Calculated properties

When an ordered alloy with Be on 1 of 8 Ga sites in GaAs (gallium arsenide) in F-43m (neutral Ga7BeAs8 cell of symmetry F-43m, in shear on (111) along [11-2], other stresses relaxed) is calculated with GGA-PBEsol, the Cauchy shear stress at 1.4% shear strain is 0.41 GPa, the Cauchy shear stress at 3.5% shear strain is 1.00 GPa, the Cauchy shear stress at 7% shear strain is 1.89 GPa, the Cauchy shear stress at 10.5% shear strain is 2.73 GPa, the Cauchy shear stress at 14% shear strain is 3.45 GPa and the Cauchy shear stress at 17.5% shear strain is 4.06 GPa.

We ran rev-vdW-DF2//r2SCAN+rVV10 on the reaction N-SiH2I* + H → N-SiHI* + H2 (hydrogen abstraction by a radical; following N-H* + SiH2I2 → N-SiH2I* + HI; the grafted Si is bonded to one NH of the surface) on β-Si3N4(0001) surface with 6.0 NH2/nm² and 6.0 NH/nm² (1.50 nm² cell) (remark: not checked against measurements; no saddle was found) and found that its overall ΔE‡ including the desorption step (greatest rise from any state to any that follows it) is 0.07 eV.

When the aqueous cleavage of the Si-Ge bond of SiH(GeH3)F-GeH3 (a cluster model of SiGe) by HF2⁻ (3 further explicit waters, etchant at 1 mol/L, associative path) is calculated with ωB97M-V/C-PCM//B3LYP-D4 (remark: this method missed its lab check; rough, as its top isn't a saddle; B3LYP-D4 and ωB97M-V disagree, so the saddle may be misplaced; ωB97M-V's barriers for Ge and SiGe are far above those from measured etch rates), the Gibbs energy of activation at 25 °C taken as the largest increase from the reactants or any preceding minimum is 49.7 kJ mol⁻¹ and the log10 of the pseudo-first-order Eyring rate constant per bond in s⁻¹ at 25 °C and 1 mol/L etchant is 4.1.

We ran PBE0-D3(BJ)//ωB97X-D3(BJ) on the gas-phase ion-pair formation e⁻ + NEtMe2 → NEtMe⁺ (rearranged) + CH3⁻ + e⁻ (parent molecule: ethyldimethylamine) (remark: not checked against measurements) and found that its thermodynamic threshold (T = 0 K) is 8.46 eV.

We ran RPBE//rev-vdW-DF2 on the reaction Rh(CH3C(O)CC(CH3)O)(acac)* → Rh(acac)* + CH3C(O)CC(CH3)O* on Al/Rh-terminated RhAl(110) (acac: acetylacetonate) (remark: the barrier may be too low, as DFT didn't follow the whole path) and found that its energy barrier for the surface reaction from the adsorbed initial state is 0.65 eV.

When interstitial F in 4H-SiC in P63mc (4H polytype, charge -1, C3v symmetry, local vibrational mode: the highest of 2 found about its light atoms, mostly of atoms other than the defect's F) is calculated with PBEsol at r2SCAN's lattice (remark: further local modes may be missing; may lie within the host's longitudinal optical band), the harmonic frequency is 956 cm^-1.

When tin at the coincidence-lattice interface between the (111) face of Cu and the (0001) face of Ru (substituting for Cu 3.2 Å from the interface plane, one solute atom per 0.72 nm², matched at 13:12 surface cells, rotated by 16.1°, Ru strained by -2.7% and -2.7%) is calculated with r²SCAN (remark: not checked against measurements; an idealized interface, with no sites tried inside the Ru), the segregation energy from substitutional solution in bulk copper (negative when the solute is bound) is -0.05 eV.

We ran HSE06 on r2SCAN geometries on an O vacancy (charge +1; the missing O was bonded to 1 In, 1 Ga and 1 Zn; nearest metals Ga at 1.9 Å, In at 2.1 Å, Zn at 2.1 Å, Zn at 3.4 Å and Ga at 3.5 Å) in amorphous oxide with a metal composition of In:Ga:Zn = 1:2:1 (remark: not checked against measurements; a learned potential made the glass; this form is never the stable one in HSE06) and found that its rms EPR linewidth ΔB_rms (whole pattern, In, Ga and H hyperfine structure) is 140.1 mT, its square root of the second central moment of the full EPR spectrum due to In, Ga and H hyperfine interactions without the nucleus contributing most is 35.6 mT and its spin participation ratio (as a fraction of a cell of about 170 atoms) is 0.050.

We ran ωB97M-V/C-PCM//B3LYP-D4 on the aqueous cleavage of the Si-O bond of Si-OH at a corner of the cube Si8O12, whose other corners bear H (a cluster model of SiO2) by HF (3 further explicit waters, etchant at 1 mol/L, associative path) (remark: this method missed its lab check; in ωB97M-V/SMD it lies below a neighboring minimum, so is no barrier from that side) and found that its Gibbs free energy difference ΔG at 25 °C of transition state 1 (Si-F formation accompanied by H transfer) with respect to the sum of the isolated reactants is 40.7 kJ mol⁻¹.

We ran B2GP-PLYP-D3(BJ)//ωB97X-D3(BJ) on the gas-phase dissociative ionization e⁻ + NbBr4 → NbBr3 + Br⁺ + 2 e⁻ (remark: not checked against measurements) and found that its thermodynamic threshold (T = 0 K) is 15.34 eV.

When gaseous RuO3F (name: fluorotrioxoruthenium) is calculated with PBE0-D3(BJ)//ωB97X-D3(BJ) (remark: not checked against measurements; the double hybrid and the other functionals disagree), the vertical IE is 10.82 eV, the adiabatic ionisation energy is 10.46 eV and the anion VDE is 3.82 eV.

When aqueous [MoO2(C3H4O3)(OH)(H2O)]⁻ (octahedral, singlet, ligand bound by 1 alcohol O and 1 carboxyl O; ligand, in any protonation state: L-lactate) is calculated with ωB97M-V/SMD//B3LYP-D4 with 12 explicit outer waters, the total IAO charge of the explicit outer hydration shell is -0.16 e.

When gaseous Rh(OMe)2⁺ (singlet, rearranged, cation of: dimethoxorhodium) is calculated with ωB97X-D3(BJ), the Hirshfeld partial charge on rhodium is 0.55 e.

When one Ar atom in vitreous SiO2 (at one cell's lowest site, centred 3.28 Å from the nearest atom of the undisturbed glass, closest contact Ar to O 3.30 Å, at rest) is calculated with r2SCAN+rVV10 (remark: a learned potential made the glass), the QTAIM charge of Ar is 0.00 e, the largest single-atom displacement of the glass network is 0.03 Å and the energy cost of deforming the glass is 0.00 eV.

When the gas-phase ion-pair formation e⁻ + CrO2Br → CrOBr⁺ + O⁻ + e⁻ is calculated with ωB97M-V//ωB97X-D3(BJ) (remark: not checked against measurements; unsure, as CCSD(T) disagrees; the double hybrid and the other functionals disagree; a ground state's spin is unsure), the thermodynamic threshold (T = 0 K) is 11.89 eV.

When surface-bound SiH2F2 on (10-11)-oriented hexagonal MoSi2 with silicon termination is calculated with optB88-vdW//rev-vdW-DF2 (remark: the same calculation in rev-vdW-DF2 missed its lab check on binding energies), the harmonic-oscillator adsorption free energy at 10 Pa, 200 °C is 0.77 eV, the harmonic-oscillator adsorption free energy at 10 Pa, 300 °C is 0.98 eV and the harmonic-oscillator adsorption free energy at 10 Pa, 400 °C is 1.19 eV.